Simulation summary

tetragonal zinc aluminum selenide (space group I-4, #82) was studied in PET-OMat-S+D3(BJ) (machine-learned potential), where its heat of formation equals -0.80 eV/atom. Within AM05, hexagonal ZrC2 (space group P6/mmm, #191) is found to have an atomic volume of 9.3 Å^3/atom.